Calculated properties

α-quartz SiO2(0001) with 9.7 geminal silanols per nm², etch step (*O)SiF3 + HF(g) + NH3(g) → *OH + NH3(g) + SiF4(g) (HF breaking the last Si-O back bond, with NH3 as the proton's relay; once the site has reacted with 1 HF), 1.44 nm² cell by transition-state theory on ωB97M-V//r²SCAN+rVV10 (remark: r2SCAN+rVV10 missed its lab check on barriers; a barrierless path may exist; a lower path may exist; the products lie above the transition state) => base-10 logarithm of the forward rate constant in s⁻¹ at 25 °C, with an intermediate as the initial state -6.6, base-10 logarithm of the forward rate constant in s⁻¹ at 250 °C, with an intermediate as the initial state 2.3, base-10 logarithm of the forward rate constant in s⁻¹ at 600 °C, with an intermediate as the initial state 7.0